DFT results

ordered AlAs0.8Sb0.2 (#82), +0.75% uniaxial strain along [001] | HSE06 (remark: doubtful) | average electron effective mass 0.31 m₀